First-principles data

## amorphous InGaZnO4, O atom (bonded to 1 In, 1 Ga and 1 Zn; 2.80 Å from the defect) at an O vacancy with one H 3.5 Å away (charge -1; as H on metal; the missing O was bonded to 3 In and 1 Zn; the metals nearest to the vacant site are Zn at 1.5 Å, Zn at 1.7 Å, Zn at 1.8 Å, Zn at 2.4 Å and Zn at 3.2 Å)
r²SCAN results
remark: not checked against measurements; a learned potential made the glass; metals trap two of the electrons, and in HSE06 such forms are almost never as stable as charge +1; includes a lasting rearrangement of the glass; without the cell's charged background, about 0.2 eV higher per unit of positive charge; with the core hole its sign may differ
initial-state contribution to the O 1s binding energy shift from the average over O atoms in the defect-free film: 0.04 eV
O 1s binding energy shift in the initial-state approximation, relative to the same atom without the defect: -0.01 eV

## amorphous gallium-zinc oxide (1:2 Ga:Zn), O atom (bonded to 1 Ga and 2 Zn; 2.02 Å from the defect) at interstitial H (charge -1; as a hydroxyl; nearest metals Zn at 2.4 Å, Zn at 2.5 Å, Ga at 2.6 Å, Zn at 2.7 Å and Ga at 3.2 Å)
r²SCAN results
remark: not checked against measurements; a learned potential made the glass; the structure isn't a minimum in HSE06; metals trap two of the electrons, and in HSE06 such forms are almost never as stable as charge +1; includes a lasting rearrangement of the glass; without the cell's charged background, about 0.2 eV higher per unit of positive charge; with the core hole its sign may differ
initial-state contribution to the O 1s binding energy shift from the average over O atoms in the defect-free film: -0.51 eV
O 1s binding energy shift in the initial-state approximation, relative to the same atom without the defect: 0.24 eV